crystal  space group  method  bulk modulus [GPa]
Ni(NO$_{3}$)$_{2}$·2H$_{2}$O  P2$_{1}$/c  r2SCAN+U+rVV10  33
MoB$_{6}$O$_{12}$  R$\bar{3}$  r²SCAN  47
CrB-type ZrSi  -  r²SCAN  150
MgYLaTeSe$_{3}$  Pnma  r²SCAN  39